Simulation summary

- the reaction Mo(PF3)2* → Mo(PF3)* + PF3* on Mo(110): optB88-vdW//rev-vdW-DF2 (remark: this method puts whole depositions too far uphill) energy change of the surface reaction, each species adsorbed on its own 0.37 eV
- the reaction SiH3Cl* → SiH2Cl* + H* on Si-terminated CoSi2(111): optB88-vdW//rev-vdW-DF2 (remark: not checked against measurements) energy change of the surface reaction, each species adsorbed on its own -0.88 eV
- amorphous Si3N4 with surface densities of 4.3 NH2 and 4.3 NH per nm², reaction N-H* + Ru(tmm)(CO)3 → N-Ru(CO)3(tmm·H)* (Ru(tmm)(CO)3 = tricarbonyl(trimethylenemethane)ruthenium) at a full inhibitor layer of CF3COOH (bound by CF3COOH + NH2* → C2O2F3* + NH3; 3.4 per nm²), less one molecule per cell,, 1.16 nm² cell: r²SCAN+rVV10 (remark: not checked against measurements; its edge-sharing tetrahedra may be unusually reactive; one patch of a glass that a learned potential made; the slab has a lower form) reaction energy from the separated reactants to the adsorbed products -0.03 eV
- bare Pnma-NiSi(010) (b < a, c), reaction MoCl5 → MoCl4* + Cl*, 1.13 nm² cell: rev-vdW-DF2//r²SCAN+rVV10 (remark: not checked against measurements; the slab has a lower form) reaction energy from the separated reactants to the adsorbed products -3.97 eV
- otherwise adsorbate-free Si0.5Ge0.5(001) 2×1 surface, epitaxially strained to Si (−2.0%), reaction H* + H* → H2(g) (recombinative desorption) at the two atoms of one dimer (Si-H and Si-H), 2.36 nm² cell: rev-vdW-DF2//r²SCAN+rVV10 (remark: not checked against measurements; one random arrangement of the alloy) reaction energy ΔEr to the isolated products 1.68 eV, reaction energy to the adsorbed products, before desorption 1.62 eV, product desorption energy 0.06 eV
- NH2NH(a) → NHNH(a) + H(a) on the Ir(211) facet: RPBE//rev-vdW-DF2 (remark: not checked against measurements) energy change of the surface reaction, each species adsorbed on its own -0.76 eV
- the reaction Ir(CH2CHCH2)(CO)3* → Ir(CH2CCH2)(CO)3* + H* on Si-terminated IrSi(011) (axes b < a < c): RPBE//rev-vdW-DF2 (remark: this method puts whole depositions too far uphill) energy change of the surface reaction, each species adsorbed on its own -0.09 eV
- organosilicate glass (SiCOH) with CH3/Si = 2/3 (Si27C18O45H54 model), reaction Si-O + H2S → Si-SH + H-O of one molecule with one Si-O bond, lowest found in a search over such bonds: PBE0-D3(BJ) on r²SCAN+rVV10 geometries (remark: the same calculation in r2SCAN+rVV10 missed its lab check on reaction energies; the glass is a bond-switching model) reaction energy ΔE referenced to the isolated molecule and the bare glass, negative if favorable 0.12 eV